Computed values

silicon, aluminum substitutional next to the vacancy, charge 0, spin 1/2, about C2h symmetry, nucleus: Si with 3 Si at 2.35 to 2.40 Å and 1 Al at 2.78 Å, 3.69 Å from the atom with the most spin, mean of 4 alike; HSE06 (remark: sensitive to the k-mesh; rough, as it's sensitive to the k-mesh; the isotropic part lacks core polarization); ²⁹Si isotropic hyperfine coupling constant: -44.9 MHz; ²⁹Si dipolar hyperfine coupling T (A∥ = a_iso + 2T): -6.56 MHz
BPSG with an atomic ratio B:P:Si = 3:2:14 (modeled as Si28B6P4O75), reaction Si-O + H2 → Si-H + H-O of one molecule with one Si-O bond, attack at Si 4-fold coordinated by O, leaving O linked to 1 B and 1 Si with a 121° bond angle, one 1.62 Å bond chosen for low product energy; rev-vdW-DF2 on r2SCAN+rVV10 geometries (remark: the same calculation in r2SCAN+rVV10 missed its lab check on reaction energies; the glass is a bond-switching model; other bonds change too; includes a lasting rearrangement of the glass); reaction energy relative to the gas-phase molecule and the pristine glass (negative = exothermic): 0.45 eV